Calculated properties

crystal & case & functional & remark & result \\
\hline
the reaction Zr(cyclo[CCHCHCHCH])* → Zr* + cyclo[CCHCHCHCH]* on Al-terminated D023-ZrAl3(110) & - & RPBE//rev-vdW-DF2 & this method puts whole depositions too far uphill & reaction energy with each species adsorbed separately 1.57 eV \\
Pt(111) surface, no adsorbates or surface termination groups & reaction BH3 → BH2* + H* (dissociative adsorption), 1.07 nm² surface cell & rev-vdW-DF2//r2SCAN+rVV10 & not checked against measurements; its electronic state is in doubt; other bonds change too & reaction energy from separated reactants to product -2.82 eV \\
surface reaction CH₃CH₂I* → CH₃CHI* + H* over Ru(0001) at a chd coverage of 1.9 per nm² & 1.59 nm² cell, chd: 1,3-cyclohexadiene & rev-vdW-DF2 & not checked against measurements; an adsorbed state may be short-lived & reaction energy with each species adsorbed separately 1.49 eV \\
the reaction AlH(CH3)2* → Al(CH3)2* + H* on Al-terminated RuAl(100) precovered with 1.9 chd per nm² & 1.61 nm² cell, chd: 1,3-cyclohexadiene & r2SCAN+rVV10//rev-vdW-DF2 & this method puts whole depositions too far uphill; the program warned about an electronic state & reaction energy with each species adsorbed separately 0.49 eV \\